Computed values

* LiPaCl5 (space group C2/c): r2SCAN+rVV10 electrons per atom (filled shells, Pa 6d) 2.1, electrons per atom (filled shells, Pa 5f) 1.8, band centre from the valence band top (filled shells, Pa 5f) -1.54 eV, electrons per atom (filled shells, Cl 3p) 5.4, band centre from the valence band top (filled shells, Cl 3p) -3.96 eV
* Tl$_3$Al$_2$F$_9$ (space group R-3c): r2SCAN electrons per atom (filled shells, Tl 6s) 1.9, band centre from the valence band top (filled shells, Tl 6s) -1.33 eV, electrons per atom (filled shells, Tl 6p) 0.4, band centre from the valence band top (filled shells, Tl 6p) -2.99 eV, electrons per atom (filled shells, Al 3p) 0.5, band centre from the valence band top (filled shells, Al 3p) -4.06 eV
* SrPb2USe6 (space group R3): r2SCAN+rVV10 electrons per atom (filled shells, Se 4p) 4.5, band centre from the valence band top (filled shells, Se 4p) -1.72 eV
* RbAg2Sc3Te6 (space group C2/m): r2SCAN+rVV10 electrons per atom (filled shells, Te 5s) 1.8, band centre from the valence band top (filled shells, Te 5s) -11.13 eV, electrons per atom (filled shells, Te 5p) 4.7, band centre from the valence band top (filled shells, Te 5p) -2.60 eV
* C$_9$H$_9$N$_3$O$_6$RbS$_2$V (space group P-1): r2SCAN+rVV10 electrons per atom (filled shells, S 3p) 4.1, band centre from the valence band top (filled shells, S 3p) -2.57 eV
* RbK2UCl6 (space group R3): r2SCAN+U electrons per atom (filled shells, Rb 4p) 6.0, band centre from the valence band top (filled shells, Rb 4p) -11.47 eV, electrons per atom (filled shells, K 3p) 6.0, band centre from the valence band top (filled shells, K 3p) -14.24 eV, electrons per atom (filled shells, U 6d) 1.6, electrons per atom (filled shells, U 5f) 3.2
* C$_{12}$H$_{16}$CoN$_6$O$_2$S$_2$ (space group P-1): r2SCAN+rVV10 electrons per atom (filled shells, N 2p) 3.5, band centre from the valence band top (filled shells, N 2p) -4.87 eV, electrons per atom (filled shells, H 1s) 0.6, band centre from the valence band top (filled shells, H 1s) -6.72 eV, electrons per atom (filled shells, S 3p) 4.3, band centre from the valence band top (filled shells, S 3p) -2.44 eV
* TeSe2 (space group P1): r2SCAN+rVV10 electrons per atom (filled shells, Te 5s) 1.9, band centre from the valence band top (filled shells, Te 5s) -10.80 eV, electrons per atom (filled shells, Te 5p) 3.9, band centre from the valence band top (filled shells, Te 5p) -2.71 eV, electrons per atom (filled shells, Se 4p) 4.1, band centre from the valence band top (filled shells, Se 4p) -3.14 eV
* Mn$_2$SnF$_6$ (space group C2/m): r2SCAN+U electrons per atom (filled shells, F 2p) 5.7, band centre from the valence band top (filled shells, F 2p) -4.53 eV
* TiTaRh (space group Cmcm): r2SCAN electrons per atom (filled shells, Ti 3d) 2.8, band centre from the Fermi level (filled shells, Ti 3d) -2.39 eV, electrons per atom (filled shells, Ta 5d) 4.1, band centre from the Fermi level (filled shells, Ta 5d) -2.48 eV, electrons per atom (filled shells, Rh 4d) 8.3, band centre from the Fermi level (filled shells, Rh 4d) -3.56 eV
* Sr$_2$RuPt$_3$Ge$_4$ (space group P-4m2): r2SCAN electrons per atom (filled shells, Ge 4p) 2.9, band centre from the Fermi level (filled shells, Ge 4p) -3.66 eV
* LaY$_2$NpO$_8$ (space group P2/m): r2SCAN electrons per atom (filled shells, Np 6d) 1.5, band centre from the valence band top (filled shells, Np 6d) -4.48 eV, electrons per atom (filled shells, Np 5f) 3.5, band centre from the valence band top (filled shells, Np 5f) -2.74 eV, electrons per atom (filled shells, O 2p) 4.7, band centre from the valence band top (filled shells, O 2p) -2.58 eV
* BaSrCo$_2$O$_6$ (space group P-6m2): r2SCAN+U electrons per atom (filled shells, Ba 5p) 5.9, band centre from the valence band top (filled shells, Ba 5p) -10.59 eV, electrons per atom (filled shells, Co 3d) 6.9, band centre from the valence band top (filled shells, Co 3d) -3.75 eV, electrons per atom (filled shells, O 2p) 5.0, band centre from the valence band top (filled shells, O 2p) -2.65 eV
* Au$_6$Zn$_5$Al (space group C2/m): r2SCAN electrons per atom (filled shells, Au 5d) 9.7, band centre from the Fermi level (filled shells, Au 5d) -5.36 eV, electrons per atom (filled shells, Zn 3d) 10, band centre from the Fermi level (filled shells, Zn 3d) -8.01 eV, electrons per atom (filled shells, Al 3p) 2.9, band centre from the Fermi level (filled shells, Al 3p) -4.65 eV
* CaIn$_5$Ga (space group P4/mmm): r2SCAN electrons per atom (filled shells, Ga 4p) 2.2, band centre from the Fermi level (filled shells, Ga 4p) -4.14 eV
* LuCd$_2$SbO$_6$ (space group R3): r2SCAN electrons per atom (filled shells, Sb 5s) 0.7, band centre from the valence band top (filled shells, Sb 5s) -7.64 eV, electrons per atom (filled shells, Sb 5p) 1.1, band centre from the valence band top (filled shells, Sb 5p) -4.26 eV, electrons per atom (filled shells, O 2p) 5.1, band centre from the valence band top (filled shells, O 2p) -2.05 eV